adsorbate-free Mo (110) facet, surface Mo atom (bonded to 10 Mo, and to 2 C of the adsorbate; 0.1 Å above the adsorbate-free surface's top heavy atom) beside intact adsorbed C2H4, coverage = 0.89/nm2 by r2SCAN on r2SCAN+rVV10 geometries (remark: at best metastable, as a reacted form is lower) => Q_Bader of Mo (ground state) 0.31 e, final-state Bader charge of Mo, including the core-hole charge -0.14 e
O-deficient site (V_O) with added N close to the a-SiO2/a-InGaZnO4 interface, within non-crystalline InGaZnO4, 2.2 Å from interface no. 1 by hybrid DFT (HSE06) (remark: one site in one model; a nearby site is lower; a lower state of another sort isn't counted; includes a wider rearrangement of the stack; an unsure charge correction; this method missed its lab check) => E_t − E_v (+4/+2), a-InGaZnO4 1.59 eV
aqueous C5H8O2, singlet, protonated at C; ligand, in any protonation state: acetylacetonate by B3LYP-D4/C-PCM with no outer waters => highest normal-mode frequency (harmonic) 3164 cm-1
H-covered Ge(110) with one adatom bound to each topmost Ge, etch step (*Ge)(*GeH)2GeH + H2O(g) → (*Ge)(*GeH)2Ge(OH) + H2(g) (H2O replacing H), periodic slab with a lateral area of 1.36 nm² by transition-state theory on rev-vdW-DF2//r2SCAN+rVV10 (remark: r2SCAN+rVV10 missed its lab check on barriers) => log10 of the forward rate per vacant site (s⁻¹) from the gas at a reactant partial pressure of 1 Torr and 25 °C -21.6, log10 of the forward rate per vacant site (s⁻¹) from the gas at a reactant partial pressure of 1 Torr and 250 °C -11.3, log10 of the forward rate per vacant site (s⁻¹) from the gas at a reactant partial pressure of 1 Torr and 600 °C -5.6, log10 k (k in s⁻¹, reaction from the adsorbed state, 25 °C) -15.1
Co_Mo in free-standing monolayer 2H-MoSe2 by dielectric-dependent range-separated hybrid r2SCAN => preferred charge state when the Fermi level lies at the middle of the band gap 0.00 e, largest stable q (signed) 1 e, lowest thermodynamically stable charge state -2 e
P63mc phase of ZnO incorporating 2.6×10²¹ Al atoms per cm³ in place of 6.25% of its Zn atoms, periodic dopants in the neutral charge state, lattice vectors of the r2SCAN-relaxed undoped host, spin-orbit effects omitted by TASK on r2SCAN geometries (remark: not checked against measurements) => Fermi level position above the CBM 1.684 eV
amorphous SiO2 film surface with an areal OH density of 4.1/nm², reaction O-H* + SiH3Cl → O-SiH2Cl* + H2, lateral cell area: 1.45 nm² by ωB97M-V//r2SCAN+rVV10 (remark: not checked against measurements; one patch of a glass that a learned potential made; the slab has a lower form) => ΔE, separated reactants → adsorbed products -0.99 eV, ΔE, separated reactants → separated products -0.94 eV, E(separated products) − E(separated reactants), with the surface annealed -1.12 eV, desorption energy E_des of the gas-phase product 0.06 eV
Al7BN8 (space group Cm), germanium replacing aluminum, alloy with ordered site occupancy, 4b crystallographic site with 4 adjacent nitrogen atoms, 1.88 Å away on average by hybrid DFT (HSE06) (remark: a charge may not be stable; the carriers may be the host's own; this method missed its lab check) => lowest stable defect charge state -2 e
surface-bound atomic silicon on aluminum (111), 2.0 silicon atoms per square nanometre, energetically most favourable site by RPBE on rescaled rev-vdW-DF2 geometries (remark: the same calculation in rev-vdW-DF2 missed its lab check on pure metals) => adsorption energy (Si taken from solid Si, negative if exothermic) 0.56 eV
gaseous Sn(OAc)2, name: bis(acetato)tin by ωB97M-V//ωB97X-D3(BJ) => Sn 5p character of the added electron's orbital after structural rearrangement of the anion 94 %, RMS radius of the excess-electron orbital in the rearranged anion 2.1 Å
amorphous InGaZnO4, Ga atom (bonded to 4 O; 3.54 Å from the defect) at an O vacancy holding one H (charge +1; as H on metal; the missing O was bonded to 3 In and 1 Zn; nearest metals Zn at 1.9 Å, In at 2.0 Å, In at 2.4 Å, In at 2.4 Å and Ga at 3.5 Å) by DFT (r2SCAN) (remark: not checked against measurements; a learned potential made the glass; without the cell's charged background, about 0.2 eV higher per unit of positive charge; with the core hole its sign may differ) => initial-state ΔBE(Ga 1s) vs. the Ga mean in the defect-free film -0.33 eV, initial-state Ga 1s core-level binding energy shift relative to the same atom in the defect-free structure 0.08 eV
ZnSe (space group F-43m), (111) coherent twin boundary, rotation twin, with 2×10²⁰ mobile holes per cubic centimetre by LDA on r2SCAN geometries (remark: not checked against measurements) => fault energy per unit area 11.1 mJ/m²
Ag on Nb's site in amorphous NbN, mean over sites by PBEsol on r2SCAN geometries (remark: not checked against measurements; a learned potential made the glass) => substitutional formation energy referenced to bulk Ag and bulk Nb 3.58 eV
elementary step RuO2* → RuO* + O* on I-covered Ru(0001) with 5.9 preadsorbed I atoms per nm², simulation cell of 1.02 nm² in the surface plane by RPBE//rev-vdW-DF2 (remark: this method puts whole depositions too far uphill) => reaction energy with each species adsorbed separately -0.54 eV
Al(OMe)3 adsorbed on hydroxylated α-Al2O3(0001), with 15.3 bridging OH per nm², molecular adsorption, coverage 0.73 nm⁻² by r2SCAN+rVV10 => minimum Al-O distance between adsorbate Al and surface O 1.83 Å, closest H···O hydrogen-bonding contact, surface O-H as donor 1.78 Å, largest change in d(Al–O) from the free to the adsorbed molecule 0.066 Å
bare (10-10) facet of hexagonal wurtzite ZnO, N atom (in C6H18HfN3; bonded to 2 C and Hf, and to Zn of the surface; one of 2 alike) of the adsorbed product of the step Hf(NMe2)4 → Hf(NMe2)3* + NMe2*, coverage = 0.75/nm2 by r2SCAN ΔSCF on r2SCAN+rVV10 geometries (remark: not checked against measurements; the product may have lower forms) => N 1s CLS vs. the N site with one Hf and 2 C as bonded neighbours in gas-phase TDMAHf 0.58 eV, initial-state N 1s binding energy shift (vs. N bound to 2 C and Hf in gaseous TDMAH) 1.76 eV, screening contribution ΔE_scr to the N 1s XPS shift from N with 2 C and one Hf as nearest neighbours in Hf(NMe2)4 vapour -1.18 eV
LaAg2Si2 (space group I4/mmm), crystal structure from r2SCAN by r2SCAN + spin-orbit coupling => average Fermi velocity 7.81 ×10⁵ m/s
wurtzite-structure Al0.75Sc0.25N with 6.25% cation-site occupancy by silicon and 2.08% charge-compensating metal-site vacancies, (0001) epitaxial film, +3% biaxial strain, alloy modeled by one Al32Sc12Si3N48 SQS by DFT (LDA) (remark: the same calculation in r2SCAN+rVV10 missed its lab check) => ε_∞,⊥ 5.24, optical dielectric constant along the c-axis 5.56
MoSi2 (space group I4/mmm), platinum replacing silicon by DFT (r2SCAN) (remark: not checked against measurements) => E_f − E_f,min for Pt sites, Mo-rich limit bounded by zero native defect formation energy 0.00 eV, E_f − E_f,min for Pt sites, Si-rich limit bounded by zero native defect formation energy 5.39 eV, formation energy relative to the most stable Pt site, at the midpoint of the chemical potential range 0.96 eV
gaseous AsHF⁻, singlet, anion of: fluorohydridoarsenic by ωB97X-D3(BJ) => interatomic distance d(As-H) 1.539 Å, interatomic distance d(As-F) 1.849 Å, F–As–H angle 93 °
As substituting for Si at the Σ5 (210)[001] symmetric tilt grain boundary in diamond-cubic Si, substituting on the most open Si site, charge 0, one solute atom per 0.99 nm² by DFT (r2SCAN) (remark: not checked against measurements; a carrier is delocalized, so it depends on the cell's size) => E_seg relative to a substitutional site in bulk Si (negative if bound) 0.03 eV
zincblende GeSi, manganese replacing silicon by DD-RSH-CAM (remark: may be too deep; less sure for a partly filled d or f shell; a charge may not be stable; this method missed its lab check) => double acceptor level (-/2-) above E_v 0.81 eV, double acceptor level (-/2-) below E_c 0.20 eV
O vacancy near the interface of nitrided SiO2 on Si(001), 1.2 Å into the amorphous SiO2 from interface 1, total charge 0, reaction: Si-Si + H2 → Si-H + H-Si by RPBE (remark: one path at one site in one model; not checked against measurements) => activation energy of the forward reaction 2.51 eV, back-reaction barrier, E_b,rev 1.90 eV, reaction energy ΔE_r (E_FS − E_IS) 0.61 eV
bare MgO(100) with adsorbed AlMe2Cl, molecular adsorption, coverage 0.71 nm⁻² by r2SCAN+rVV10 => minimum Cl-Mg distance between adsorbate Cl and surface Mg 2.57 Å, minimum Al-O distance between adsorbate Al and surface O 1.83 Å, largest change in d(Al–Cl) from the free to the adsorbed molecule 0.107 Å, largest change in d(Al–C) from the free to the adsorbed molecule 0.037 Å
gas-phase reaction Sn(tBu)(NMe2)3 → Sn(NMe2)3 + tBu by PBE0-D3(BJ) => Sn-C bond distance to the departing ligand in the reactant complex 2.178 Å, total bond order to the leaving ligand (Wiberg-Mayer analysis) 0.78, relaxed stretching force constant of the bond being broken 182 N/m, q_Bader(leaving ligand) in the reactant -0.30 e, D_e to unrelaxed fragments 265 kJ/mol
non-crystalline In–Ga–Zn oxide with [In]:[Ga]:[Zn] = 4:2:3, H atom (of a hydroxyl; nearest O at 0.973 and 2.06 Å; its O has Zn at 2.02 Å (which has 5 O), Zn at 2.03 Å (4 O), In at 2.45 Å (6 O)) at interstitial H (charge +1; as a hydroxyl; nearest metals Zn at 2.4 Å, In at 2.5 Å, Zn at 2.5 Å, In at 2.6 Å and In at 2.6 Å) by LAK on r2SCAN geometries (remark: such values missed their lab check, which had only other elements; a learned potential made the glass) => ²H quadrupole coupling C_Q (eQV_zz/h) 0.273 MHz, η (EFG) 0.04
C49 ZrSi2, (010) single crystal, transport along [001], fully diffuse surface scattering (p = 0) by r2SCAN + a Boltzmann size-effect model (remark: not checked against measurements; its bulk resistivity comes from a calculation that missed its lab check) => film resistivity ρ at t = 5 nm, T = 295 K 21.1 μΩ cm, film resistivity ρ at t = 10 nm, T = 295 K 16.8 μΩ cm, film resistivity ρ at t = 20 nm, T = 295 K 14.4 μΩ cm
gas-phase dissociative ionization e⁻ + ZnMe(SiCl3) → ZnMe⁺ + SiCl3 + 2 e⁻ by r2SCAN-D4//ωB97X-D3(BJ) (remark: not checked against measurements) => thermodynamic energy threshold E_thr at 0 K 10.34 eV
RuAl(110) (clean surface), intact adsorbed RuCp2, coverage = 1.00/nm2 by r2SCAN on r2SCAN+rVV10 geometries (remark: at best metastable, as a reacted form is lower) => work function after adsorption 3.64 eV
gaseous WCl2Br2, name: dibromodichlorotungsten by ωB97M-V//ωB97X-D3(BJ) => W 5d contribution to the orbital from which the electron is removed in vertical ionisation 62 %, Br 4p contribution to the orbital from which the electron is removed in vertical ionisation 19 %, Cl 3p contribution to the orbital from which the electron is removed in vertical ionisation 16 %, root-mean-square (RMS) radius of the orbital from which the electron is removed in vertical ionization 1.8 Å
gas-phase reaction ZrCl3(NEtMe) → ZrCl2(NEtMe) + Cl by r2SCAN-D4//PBE0-D3(BJ) (remark: not checked against measurements) => bond dissociation enthalpy at 298 K 489.9 kJ/mol
a free-standing (001) film of 3 cation layers cut from tetragonal (P42/nmc) Hf0.5Zr0.5O2, indexed on a 3.6 × 3.6 × 5.2 Å cell, Hf and Zr in alternate planes, bare by r2SCAN+rVV10 (remark: not checked against measurements) => mean bond length in cation plane 1 from each surface, averaged over both sides 2.039 Å, mean bond length in cation plane 2 from each surface, averaged over both sides 2.074 Å